Crystal & Space group & System & Functional & Remark & Result \\
\hline
monoclinic hafnium oxide & P2$_{1}$/c, No. 14 & Li–Y defect pair (Li$_{\mathrm{i}}$–Y$_{\mathrm{Hf}}$), charge -1, spin 1/2, about C1 symmetry, nucleus: Hf with 7 O at 2.05 to 2.23 Å, 3.31 Å from the atom with the most spin & PBEsol on HSE06 geometries & this charge is never the stable one & net unpaired spin inside the atomic Voronoi polyhedron 0.037 electrons \\
4H-silicon carbide & - & Os substitutional on Si, 4H polytype, charge +1, spin 1/2, on the quasi-cubic site of Si, about Cs symmetry, nucleus: Os with 4 C at 1.95 to 1.98 Å, part of the defect and with the most spin & HSE06 hybrid DFT & - & net unpaired spin inside the atomic Voronoi polyhedron 0.667 electrons; N$_{s}$↑ − N$_{s}$↓ in the atom's PAW sphere 0.049 electrons; net p-electron spin within the atom's projector augmented-wave sphere 0.002 electrons; integrated d spin density inside the atomic PAW sphere 0.656 electrons; f component of the site's PAW-sphere spin magnetisation -0.004 electrons \\
ordered Hf$_{0.5}$Zr$_{0.5}$O$_{2}$ & Pc, No. 7 & N–La defect pair (N$_{\mathrm{O}}$–La$_{\mathrm{Hf}}$), polar orthorhombic phase, Hf and Zr in alternate (001) planes, charge +1, spin 1/2, on the O site with 2 Hf and 2 Zr at a mean 2.19 Å, about C1 symmetry, nucleus: Hf with 6 O at 1.97 to 2.27 Å and 1 N at 2.15 Å, 2.15 Å from the atom with the most spin & DD-PBE0 on HSE06 geometries & this charge is never the stable one & net unpaired spin inside the atomic Voronoi polyhedron -0.006 electrons \\
alpha-quartz silica & - & Li–Hf defect pair (Li$_{\mathrm{i}}$–Hf$_{\mathrm{Si}}$), charge 0, spin 1/2, about C2 symmetry, nucleus: Si with 4 O at 1.60 to 1.63 Å, 3.17 Å from the atom with the most spin, mean of 2 alike & HSE06 hybrid DFT & this charge is never the stable one & net unpaired spin inside the atomic Voronoi polyhedron 0.005 electrons \\
c-silicon & - & Ni–Se defect pair (Ni$_{\mathrm{i}}$–Se$_{\mathrm{Si}}$), charge +1, spin 1/2, about Cs symmetry, nucleus: Ni with 5 Si at 2.31 to 2.41 Å and 1 Se at 2.43 Å, part of the defect, 4.6 Å from the atom with the most spin & PBEsol on HSE06 geometries & probably depends on the cell's size & net unpaired spin inside the atomic Voronoi polyhedron 0.077 electrons \\
zinc-blende gallium phosphide & F-43m, No. 216 & vacancy–Zn defect pair (V$_{\mathrm{P}}$–Zn$_{\mathrm{Ga}}$), charge +1, spin 1/2, about C3v symmetry, nucleus: P with 4 Ga at 2.36 Å, 5.8 Å from the atom with the most spin, mean of 3 alike & DD-PBE0 on HSE06 geometries & this charge is never the stable one & net unpaired spin inside the atomic Voronoi polyhedron 0.008 electrons \\
zinc-blende GaAs & F-43m & Pd on Ga's site, charge -1, spin 1, about C3v symmetry, nucleus: As with 4 Ga at 2.45 to 2.47 Å, 6.18 Å from the atom with the most spin, mean of 6 alike & r2SCAN on HSE06 geometries & the ground state is unsure; sensitive to the k-mesh & net unpaired spin inside the atomic Voronoi polyhedron 0.033 electrons \\
hexagonal La2O3 & P-3m1 & Zr on La's site next to a vacancy of O, charge +2, spin 1/2, on the O site with 4 La at a mean 2.39 Å, about C3v symmetry, nucleus: La with 7 O at 2.35 to 2.93 Å, 3.82 Å from the atom with the most spin, mean of 6 alike & HSE06 hybrid DFT & - & net unpaired spin inside the atomic Voronoi polyhedron 0.002 electrons; integrated d spin density inside the atomic PAW sphere 0.001 electrons \\
HfSiO4 & I41/amd & La on Hf's site next to a vacancy of O, charge -2, spin 1/2, about Cs symmetry, nucleus: La with 7 O at 2.32 to 2.62 Å, part of the defect, 3.41 Å from the atom with the most spin & PBEsol on HSE06 geometries & - & net unpaired spin inside the atomic Voronoi polyhedron 0.186 electrons \\
zinc-blende indium phosphide & - & P–P defect pair (P$_{\mathrm{In}}$–P$_{\mathrm{In}}$), charge -1, spin 1/2, about C1 symmetry, nucleus: In with 4 P at 2.55 to 2.58 Å, 3.83 Å from the atom with the most spin & PBEsol on HSE06 geometries & this charge is never the stable one & net unpaired spin inside the atomic Voronoi polyhedron 0.019 electrons \\